Calculations on monoclinic Ca₃MgTi₄O₁₂ (calcium magnesium titanium oxide) (space group Pm) with rigid-ion Morse (force field) yield a volume per atom of 11 Å³/atom. With HSE, we obtain for the (100) surface of YbMn2Ge2 (space group I4/mmm) (3.9 Å film) a density of states within about 0.2 eV of the Fermi energy of 0.309 states/eV per atom, a DOS spin polarization near EF of 40.16 % and a maximum local spin moment of 3.830 μ_B. With HSE06+D3(BJ), we obtain for Nb substituting for Hf (site 1 of 2) in Hf4ZrS10 (space group P-3m1) (1 in 12) (remark: doubtful) a computed widest band gap in the vicinity of the Fermi level of 0.607 eV. Calculations on the (101) tetragonal intermetallic Nb₅Pd₄Au surface (space group P4/mmm) (11.1 Å film) with LDA yield a vacuum work function of 4.2 eV. With MS-B86bl, we obtain for tetragonal Hf₄P₅ (hafnium phosphide) (space group I4/m) a formation energy per atom of -1.1 eV per atom. Calculations on the (100) face of tetragonal Nb₂S (niobium sulfide) (space group P4/nmm) (6.7 Å film) with r²SCAN yield a density of states within about 0.2 eV of the Fermi energy of 0.976 states/eV per atom. Calculations on the (010) monoclinic intermetallic Pd₅Sn surface (space group C2/m) (8.0 Å film) with r²SCAN yield a nearest-neighbor distance averaged over all atoms of 2.731 Å, a slab thickness between the outermost nuclei of 5.990 Å and a shortest nearest-neighbor distance of 2.710 Å. With r²SCAN, we obtain for the neutral tin vacancy (V_Sn) in rhombohedral intermetallic MgSc₂Pd₄Sn (space group R3̄m) (32-atom cell, from the pure elements) an E_form of 2.7 eV. With HSE, we obtain for Pd5Se4 (space group P21/c) a density of states within about 0.4 eV of the Fermi energy of 0.346 states/eV per atom. Calculations on a slab cut parallel to the (112̄0) plane of GdCuO₂ (gadolinium copper oxide) (about 7 Å thick (on the ordered crystal's own axes)) with HSE yield a valence band maximum below the vacuum level of 4.7 eV. Calculations on the (110) surface of TiAu2Al (space group P4/mmm) (8.6 Å film) with r²SCAN yield a maximum local spin moment of 1.235 μ_B. Calculations on a substitutional iron atom (Fe_Pt) in fcc platinum (1 in 27) with r²SCAN yield a lattice parameter a of 3.935 Å, an average bond length at the dopant site (12 nearest neighbors) of 2.741 Å and a ΔV_atom/V_atom of -0.420 %. Calculations on the (110) surface of HfTi2Se (space group Cmcm) (9.9 Å film) with r²SCAN yield a vacuum work function of 3.3 eV. Calculations on a neutral Nb vacancy in TiSi2NbC4 (space group P3m1) (32-atom cell) with SOGGA yield a density of states within about 0.4 eV of the Fermi energy of 0.193 states/eV per atom. With r²SCAN, we obtain for tetragonal intermetallic Ag₇Al (space group I4/mmm) a formation energy per atom of 0.0 eV per atom. With r2SCAN+rVV10, we obtain for the (100) face of tetragonal BaCuAlSi₂ (barium copper aluminum silicide) (space group I4̄m2) (6.5 Å film) a surface energy of 1.0 J/m^2. With GGA-PBEsol, we obtain for the (101̄0) hexagonal intermetallic CoIn₈ surface (space group P6̄2m) (13.5 Å film) a vacuum work function of 4.1 eV. Calculations on monoclinic Bi₂MnMgS₄Cl₂ (space group C2/m) with PET-OMat-S (machine-learned potential) (remark: not the ground state) yield a G_VRH of 18.18 GPa, a Young's modulus (Voigt–Reuss–Hill average) of 46.29 GPa, a Poisson's ratio νH in the Hill approximation of 0.273, a longitudinal sound velocity vl (polycrystalline) of 3.428 km/s, an aggregate shear-wave velocity VS of 1.916 km/s and an elastic Debye temperature θD of 222.2 K. With r²SCAN, we obtain for the (101) scheelite scandium vanadate surface (13.2 Å film) a surface energy of 0.9 J/m^2. With TM, we obtain for orthorhombic intermetallic Mg₂Ir₂Li₃Zn (space group C222) (remark: doubtful: the cell and its end members may not have kept one structure) an alloy formation enthalpy from the I4/mmm parent compounds MgIrZn₂ and MgIrLi₂ of -24.92 meV/atom. With BEEF-vdW, we obtain for the (110) tetragonal intermetallic Au₃AgCu₂ surface (space group P4/mmm) (8.0 Å film) (remark: doubtful) a density of states within about 0.2 eV of the Fermi energy of 0.343 states/eV per atom. With HSE, we obtain for the (010) face of monoclinic BeHg₄Te₅ (beryllium mercury telluride) (space group Cm) (4.5 Å film) a CBM depth below vacuum of 3.3 eV. With WC, we obtain for tin incorporated on the gallium sublattice (Sn_Ga) in tetragonal intermetallic CaPtPdGa₂ (space group I4̄m2) (1 in 10) (remark: doubtful: it includes the strain energy of another functional's geometry) an energy of substitution of 0.5 eV. With r²SCAN, we obtain for aluminum incorporated on the silicon sublattice (Al_Si) (site 2 of 3) in beta′-Mg₉Si₅ (1 in 10) a lattice parameter a of 7.169 Å, a unit-cell edge length c of 12.33 Å, an average bond length at the dopant site (7 nearest neighbors) of 2.869 Å and a ΔV_atom/V_atom of 1.143 %.